First-principles data

When gaseous WO2(NMe2)2⁺ (doublet, cation of: bis(dimethylamido)dioxotungsten) is calculated with ωB97X-D3(BJ), the O-W-O angle is 115 degrees.